DFT results

SiGeC₂ in P6̄m2, (101̄0) in-plane biaxial strain of -1.5%; hybrid DFT (HSE06); calculated smallest direct gap: 2.153 eV
CsTlI₂ in P3̄m1; DFT-PBEsol; elastic constant C13: 10.84 GPa; elastic constant C33: 20.97 GPa; elastic constant C44: 10.09 GPa; Poisson's ratio (Hill average): 0.335; longitudinal speed of sound in a polycrystal: 1.972 km/s; transverse speed of sound in a polycrystal: 0.983 km/s